Simulation summary

Task: estimate the result of a mean-field microkinetic model on RPBE//rev-vdW-DF2 (worse than guessing on published processes) for thermal ALD of Rh on Rh(211) from Rh(cod)Cp, then O3, then H2 (doses: 10 Pa for 2 s then 100 Pa for 10 s then 100 Pa for 10 s, with 5 s purges, cod: 1,5-cyclooctadiene) (remark: this model missed its lab check; every site acts as a step edge in the model; the precursor already loosens a ligand as it lands; the model has no sink for the precursor's carbon, so any that stays limits growth; saturation is unsure, as dense layers rebuild the surface; no growth of Rh; that may be false, as this functional puts deposition too far uphill).
Answer: net Rh growth per cycle (100 °C) 0.00 atoms/nm², net Rh growth per cycle (200 °C) 0.00 atoms/nm² and net Rh growth per cycle (300 °C) 0.00 atoms/nm²